* adsorbate-free Si(001)-(2×1), reaction H2S(g) → SH* + H* (dissociative adsorption) at the two atoms of one dimer (bare Si and bare Si), 2.36 nm² simulation cell: r²SCAN+rVV10 S-Si distance at the transition state (a bond that the reaction forms) 2.32 Å, H-Si distance at the transition state (a bond that the reaction forms) 2.07 Å, S-H distance at the transition state (a bond that the reaction breaks) 1.52 Å, lower bound on the transition state's imaginary frequency 531 cm-1